At the transition-state theory on ωB97M-V//r2SCAN+rVV10 level, the reaction O-H* + MoO2Cl2 → O-MoO2Cl* + HCl at a full inhibitor layer of 1,2,4-triazole (bound by triazole + OH* → C2H2N3* + H2O; 3.4 per nm²) on non-crystalline SiO$_{2}$ with 4.1 surface OH groups per square nanometer (at a gas pressure of 10 Pa, in a 1.45 nm² simulation cell) (remark: not checked against measurements; one patch of a glass that a learned potential made; the slab has a lower form; with estimated vibrations) shows a log10 of net reaction events per site per second at 250 °C, disregarding competing reactions of -14.8, a log10 of net reaction events per site per second at 400 °C, disregarding competing reactions of -11.5 and a log10 of net reaction events per site per second at 550 °C, disregarding competing reactions of -9.4.